Q: What does r²SCAN+rVV10 give for the etch step *Al + *NH2 + HBr(g) → *Al-Br + NH3(g) (HBr turning NH2 into NH3; once the site has reacted with 1 HBr) on AlN(10-10) with all outermost Al and N atoms singly capped by F and H respectively (simulation box with 0.93 nm² in-plane area) (remark: the reference surface relaxed to a lower form; the saddle covers only a later part of the step; so low a frequency is only rough)?
A: The lower-bound value of the transition structure's imaginary frequency is 38 cm-1.

Q: What does r2SCAN meta-GGA give for one impact of a neutral 50 eV Ar atom on hydroxylated monoclinic HfO2(-111) with 2.3 terminal OH and 2.3 bridging OH per nm², after 3.1 exchanges per nm² of OH for Cl (perpendicular incidence, aimed 0.1 Å off the highest Hf atom, path 1.87 Å from O (at the top) and 0.10 Å from Hf (1.0 Å below the top), substrate at 0 K, at maximum force on the projectile) (remark: not checked against measurements; the pseudopotentials make the closest collision's repulsion too high; one trajectory, not a mean)?
A: The system potential energy measured from that of the unperturbed target and the free projectile is 40.55 eV.

Task: estimate the optB88-vdW//rev-vdW-DF2 result for Si3H8* → SiH3SiHSiH3* + H* over Si-terminated TaSi2(10-12) in the presence of 7.9 CH3 per nm² (slab area 1.53 × 10⁻¹⁴ cm² per cell) (remark: the same calculation in rev-vdW-DF2 missed its lab check on clean surfaces' barriers; the layer has a lower arrangement that the search missed; the saddle has no imaginary mode on a rigid slab; the surface itself rearranges; counts from the reactant's rearranged layer; the top may be too high, as its layer is in a higher form than the reactant's; the saddle is mainly another motion than the bond's breaking; it binds differently on the clean surface; further bonds break past the saddle).
Answer: change in transition-state energy from the clean surface, with both energies relative to the gas 1.99 eV

Q: What does binary-encounter-Bethe (BEB) theory on G0W0 levels//ωB97X-D3(BJ) give for gaseous Fe(allyl)2 (name: bis(allyl)iron) (remark: not checked against measurements)?
A: The electron-impact TICS at 50 eV is 20.2 Å², the electron-impact TICS at 70 eV is 21.3 Å², the electron-impact TICS at 100 eV is 20.9 Å², the electron-impact TICS at 200 eV is 16.9 Å², the electron-impact TICS at 500 eV is 10.3 Å² and the electron-impact TICS at 1000 eV is 6.32 Å².

Q: What does r²SCAN+rVV10//rev-vdW-DF2 give for the reaction RuF5* + AlH3* → AlH3F* + RuF4* on Al/Ru-terminated RuAl(110) (remark: the same calculation in rev-vdW-DF2 missed its lab check; a lower minimum lies just before the saddle; the slab's lower magnetic state isn't used; the top lies below the separated reactants or products)?
A: The activation energy relative to the separately adsorbed reactants is -0.13 eV.

Q: What does r2SCAN meta-GGA give for aluminum at a Σ7 (0001) twist boundary in hexagonal close-packed ruthenium (substitutional at Ru site, 2.26 solute atoms/nm²)?
A: The minimum Al-Ru internuclear distance is 2.57 Å, the Bader-analysis charge state of the aluminum solute (negative = electrons gained) is 1.94 e and the GB expansion along the plane normal, referenced to the clean GB is 0.01 Å.

Task: estimate the r2SCAN meta-GGA result for an In atom (bonded to 5 O; to 6 O without the defect; 3.47 Å from the defect) at interstitial H (charge -1; as a hydroxyl; nearest metals Ga at 2.3 Å, Ga at 2.5 Å, Ga at 2.5 Å, Ga at 2.6 Å and In at 3.0 Å) in a-InGaO (In:Ga = 1:2) (remark: such values missed their lab check, which had only other elements; a learned potential made the glass; metals trap two of the electrons, and in HSE06 such forms are almost never as stable as charge +1; includes a lasting rearrangement of the glass).
Answer: C_Q(¹¹⁵In) -120 MHz and asymmetry ηQ of the quadrupole coupling tensor 0.63

Task: estimate the rev-vdW-DF2 result for the surface reaction of adsorbed Zr(CH3)2 with adsorbed H, giving adsorbed Zr(CH3) and CH4, on the Al-terminated (110) face of D0₂₃-type ZrAl3 (remark: the saddle is only one stage's, and another may be higher; DFT didn't follow the whole path).
Answer: stretched Zr-C bond length in the TS geometry (bond breaking) 2.37 Å, C–H distance in the transition state, forming bond 1.59 Å, ν‡ (magnitude of the imaginary frequency, fixed slab) 1019 cm-1, Bader charge on the adsorbate in the transition state (net) -0.26 e and ZPE correction to Ea,fwd -0.02 eV

Q: What does RPBE on r²SCAN geometries give for Cd migration by the vacancy mechanism in Al3Sc [Pm-3m] (on Al's site, paired with a vacancy of Al) (remark: not checked against measurements; activation energies built on it missed their lab check)?
A: The migration barrier in all three dimensions is 0.94 eV and the maximum saddle-point energy of the dopant-moving jumps, with the lowest dopant–vacancy pair as zero is 0.71 eV.

Q: What does PBEsol ΔSCF on HSE06 geometries give for an O atom (bonded to 1 Ga at 1.82 Å, 1 Hf at 2.01 Å and 1 In at 2.19 Å; 2.2 Å from the defect's centre; 0.9 Å into the amorphous InGaZnO4 from the interface) at an O vacancy (charge 0; 0.9 Å into the amorphous InGaZnO4 from the interface) in a stack of HfO2 on InGaZnO4 (both amorphous) (remark: atoms' shifts narrowly missed their lab check; one small model of the interface)?
A: The O 1s core-electron binding energy shift (ΔCEBE), zeroed at the interior average of the amorphous InGaZnO4 film without the defect is -0.39 eV, the initial-state part of ΔEB(O 1s) w.r.t. the mean EB of interior sites in amorphous InGaZnO4 with the defect absent is -0.46 eV and the O 1s binding energy shift arising from final-state effects, relative to the average line inside the amorphous InGaZnO4 in the absence of the defect is 0.07 eV.

Task: estimate the RPBE//rev-vdW-DF2 result for the reaction CH4* → CH3* + H* on Mo/Si-terminated tetragonal MoSi2(110).
Answer: transition-state energy relative to the gas-phase reactant 1.20 eV

Q: What does optB86b-vdW give for a bilayer of H-WSTe (Te-W-S from the bottom) on H-WSTe (S-W-Te from the bottom) in AbA AbA stacking (registry given bottom first, anions in caps) (remark: not checked against measurements; sensitive to the choice of valence shells)?
A: The E − E(AbA BcB) is 66.45 meV per unit cell and the interlayer spacing d (between the facing atomic planes) is 4.172 Å.

Task: estimate the r2SCAN meta-GGA result for Mn migration by the interstitial mechanism in ZrB2 [P6/mmm] (remark: not checked against measurements).
Answer: migration energy in the (001) plane 1.62 eV, migration barrier in all three dimensions 1.76 eV, energy cost of the true interstitial over the most stable form, where it replaces a host atom on its site 0.76 eV and migration barrier for purely interstitial diffusion, without occupying a host lattice site 0.86 eV

Q: What does DFT (PBEsol) give for a single W adatom on monolayer 1T-HfSe2 (remark: the same calculation in r2SCAN+rVV10 missed its lab check on barriers)?
A: The adatom migration barrier for hopping in the most favorable direction is 1.053 eV.

Task: estimate the r2SCAN meta-GGA result for nitrogen at an interstitial site in hafnium zirconium oxide (HfZrO4) [No. 7] (total spin moment of 1 μB in the 0 charge state and 0 μB in the -1 charge state) (remark: one vibration describes it poorly; such values missed their lab check).
Answer: SHR in charge state 0, from the geometry of charge state -1 50, ħω_eff, charge state q = 0, along the 0/-1 configuration coordinate 27 meV, SHR in charge state -1, from the geometry of charge state 0 37, ħω_eff, charge state q = -1, along the 0/-1 configuration coordinate 39 meV and emission linewidth at 0 K for electron capture by the 0 charge state 0.39 eV

Task: estimate the r2SCAN meta-GGA result for the V_N–O complex in Ti2CN [No. 141] (oxygen with 6 Ti in its first coordination shell) (remark: rough, from a coarse k-mesh).
Answer: defect relaxation volume 0.8 Å³

Q: What does transition-state theory on r²SCAN+rVV10 give for the reaction Si-O + CH3OH → Si-OCH3 + H-O of one molecule with one Si-O bond in phosphosilicate glass with one P to eight Si (modelled as Si32P4O74) (at one 1.61 Å bond picked as typical, with the attacked Si bonded to 4 O, and the leaving O to 2 Si at an angle of 162° to the bond) (remark: not checked against measurements; the glass is a bond-switching model; no tunnelling or back reaction)?
A: The base-10 logarithm of the ZPE-inclusive rate prefactor in s⁻¹ at 900 °C is 11.4.

Q: What does binary-encounter-Bethe (BEB) theory on G0W0 levels//ωB97X-D3(BJ) give for gaseous AlMe2(GeH3) (name: (germyl)dimethylaluminium) (remark: not checked against measurements)?
A: The electron-impact TICS at 10 eV is 0.129 Å², the electron-impact TICS at 12 eV is 0.839 Å², the electron-impact TICS at 15 eV is 3.00 Å², the electron-impact TICS at 20 eV is 6.94 Å², the electron-impact TICS at 30 eV is 11.8 Å² and the electron-impact TICS at 50 eV is 14.9 Å².

Task: estimate the r2SCAN meta-GGA result for a near-interface Ge dangling-bond defect backed by one Ge and two Si at SiO2 on relaxed Si0.5Ge0.5(001) (0.5 Å into the Si0.5Ge0.5 from interface 2, total charge 0, reaction: Ge-H + NH3 → Ge-NH2 + H2) (remark: one path at one site in one model; an end point may not be fully relaxed; the path dips below its start; not checked against measurements).
Answer: IS energy vs. isolated neutral passivated site + NH3(g) 0.00 eV

Task: estimate the r²SCAN+rVV10 with HSE06 band edges result for a lithium-for-bismuth substitution in rhombohedral Bi2Se3 [No. 166] (remark: this method missed its lab check).
Answer: highest stable defect charge state 0.00 e and lower limit of the stable charge states -2 e

Task: estimate the DD-r²SCAN result for a mercury-for-aluminum substitution in sapphire (Al2O3) (total spin moment of 1 μB in the +2 charge state and 2 μB in the +1 charge state) (remark: such values missed their lab check).
Answer: ΔE_rel at q = +2, initial geometry q = +1 0.96 eV, SHR in charge state +2, from the geometry of charge state +1 16, ħω_eff, charge state q = +2, along the +2/+1 configuration coordinate 47 meV, ΔE_rel at q = +1, initial geometry q = +2 1.29 eV, SHR in charge state +1, from the geometry of charge state +2 22 and ħω_eff, charge state q = +1, along the +2/+1 configuration coordinate 49 meV

Q: What does PBEsol ΔSCF on r²SCAN+rVV10 geometries give for an N atom (in C4H13N2OZr; bonded to 2 C and Zr, and to Ga of the surface) of the adsorbed product of the step O-Zr(NMe2)3* + H2O → O-Zr(NMe2)2(OH)* + HNMe2 (earlier: Zr(NMe2)4 binds at O-H and loses NMe2 as HNMe2) on amorphous InGaZnO4 with 6.9 OH per nm² (coverage 0.86 per nm²) (remark: its lab check passed, but had no case like this; one small patch, and a learned potential made the glass; the surface is metastable, as it has a lower form; the product may have lower forms)?
A: The N 1s binding energy (referenced to the vacuum level of the adsorbate-free surface, calibrated to one measured line) is 403.63 eV.

Q: What does r²SCAN ΔSCF on r²SCAN+rVV10 geometries give for a surface In atom (bonded to 5 O, and to O of the adsorbate; 0.9 Å below the adsorbate-free surface's top heavy atom) beside intact adsorbed iPrOH on bare bixbyite In2O3(111) (coverage 0.56 per nm²)?
A: The In 3d5/2 BE shift from the substrate signal is -0.06 eV, the ΔBE_initial(In 3d5/2) vs. substrate peak is -0.18 eV and the screening component of the substrate-referenced indium 3d5/2 binding-energy shift is 0.12 eV.

Q: What does HSE06 on r²SCAN geometries give for an O atom (bonded to 4 Zn; 3.13 Å from the defect) at an O vacancy (charge +2; the missing O was bonded to 1 Ga and 3 Zn; nearest metals Zn at 2.3 Å, Zn at 2.4 Å, Zn at 2.5 Å, Ga at 3.1 Å and Zn at 3.4 Å) in amorphous Ga-Zn oxide (Ga:Zn = 1:5) (remark: such values missed their lab check; a learned potential made the glass; includes a lasting rearrangement of the glass; the sign means little, as η is near 1)?
A: The nuclear quadrupole coupling constant C_Q of ¹⁷O is 1.46 MHz.

Task: estimate the harmonic transition-state theory on RPBE//rev-vdW-DF2 result for the decomposition of surface-bound CH3CH(CH3)OH to surface-bound CH3C(CH3)OH and H on Mo(110) with 8.0 coadsorbed Cl atoms per nm² (slab area 1.12 × 10⁻¹⁴ cm² per cell) (remark: the layer rearranges into a higher form than its reference, and a lower one may exist; the barrier may be too low, as DFT didn't follow the whole path; may be too fast, as any rise to the separated fragments isn't counted; the reactant is unbound in this method, so this means little).
Answer: log10(kf/s⁻¹) at 200 °C -1.7, log10(kf/s⁻¹) at 300 °C 1.0 and log10(kf/s⁻¹) at 400 °C 2.9

Q: What does rev-vdW-DF2 give for the dissociation of adsorbed NH3 into adsorbed NH2 and H on the Ir(211) surface precovered with 1.6 MeCp ligands per nm² (slab area 1.82 × 10⁻¹⁴ cm² per cell) (remark: not checked against measurements)?
A: The energy of reaction with all species adsorbed separately is -0.70 eV.

Q: What does r2SCAN meta-GGA give for a Zn atom (bonded to 4 O; 3.79 Å from the defect) at an O vacancy (charge +2; the missing O was bonded to 3 In and 1 Zn; nearest metals In at 2.3 Å, In at 2.3 Å, In at 2.4 Å, Zn at 2.8 Å and Zn at 3.3 Å) in amorphous multicomponent oxide with In, Ga and Zn cations in a mole ratio of 2:1:3 (remark: such values missed their lab check; a learned potential made the glass)?
A: The QCC C_Q for Zn-67 is 19.1 MHz and the asymmetry ηQ of the quadrupole coupling tensor is 0.60.

Task: estimate the r²SCAN+rVV10 result for Ruddlesden-Popper Sr5Ti4O13 with Ti-site Zr substitution (x = 1/2 per formula unit) (sp. gr. C2, zero external stress) (remark: not checked against measurements).
Answer: average Sr bond length 2.707 Å, minimum first-shell bond length R_min of Sr 2.463 Å, effective CN of Sr atoms 10.1, largest Sr displacement magnitude u_max from ideal positions 0.11 Å, average Ti bond length 1.956 Å and minimum first-shell bond length R_min of Ti 1.925 Å

Task: estimate the RPBE//r²SCAN+rVV10 result for the etch step (*Ge)2(*GeBr)GeBr + H2O(g) + H2O(g) → (*Ge)2(*GeBr)Ge(OH) + HBr(g) + H2O(g) (H2O replacing Br, with a second H2O as the proton's relay) on (100) germanium with a 2×1 dimer reconstruction and every dimer atom singly Br-terminated (simulation box with 1.28 nm² in-plane area) (remark: r2SCAN+rVV10 missed its lab check on barriers; the saddle may be that of another motion).
Answer: activation energy from the adsorbed state 0.85 eV, transition-state energy relative to the separated reactants 1.22 eV, energy barrier for the back reaction from the adsorbed product complex 0.73 eV and overall activation energy (maximum energy rise from any state to any later state, desorption included) 1.22 eV

Q: What does r²SCAN+rVV10 with HSE06 band edges give for a tin-for-tellurium substitution in magnesium cadmium telluride (Mg3CdTe4) [No. 215] (ordered phase of the alloy) (remark: spin-orbit coupling matters here, and is left out; a charge may not be stable; the host's gap may be too narrow)?
A: The ε(-/2-) − Ev is 2.46 eV and the Ec − ε(-/2-) is 0.30 eV.

Task: estimate the detailed balance with unit sticking on RPBE//rev-vdW-DF2 result for CH3NCCH2(ads) on Ni2Al3(10-11) with Al termination (remark: the same calculation in rev-vdW-DF2 missed its lab check on binding energies).
Answer: log10 of the desorption rate constant in s⁻¹ at 200 °C -5.0, log10 of the desorption rate constant in s⁻¹ at 300 °C -0.8 and log10 of the desorption rate constant in s⁻¹ at 400 °C 2.1

Task: estimate the DD-r²SCAN result for nitrogen at an interstitial site in baddeleyite (ZrO2) (total spin moment of 0 μB in the -1 charge state and 1 μB in the -2 charge state) (remark: a lower electronic state was found; one charge is never the lowest (negative U); one vibration describes it poorly; the host also self-traps holes; such values missed their lab check).
Answer: emission FWHM at 0 K for hole capture in charge state -2 0.48 eV